crystal & symmetry & method & magnetic moment [μ_B/atom] \\
\hline
AcH$_{5}$Pt & No. 4 & r2SCAN meta-GGA & 0.0 \\